Calculated properties

With PBEsol, we obtain for TaInS2 in P-6m2 (-1.2% uniaxial strain along [0001]) a volume of 20 Å³ per atom. Calculations on Ca2AlBiO6 in R3 with HSE06 yield a calculated band gap of 3.5 eV. With HISS+SOC, we obtain for ordered TiSi0.5Ge1.5 in Amm2 a calculated band gap of 0.0 eV. With HSE06, we obtain for C3 N3 Nb1 Ti5 in P3m1 a density of states within about 0.4 eV of the Fermi level of 0.268 states/eV per atom.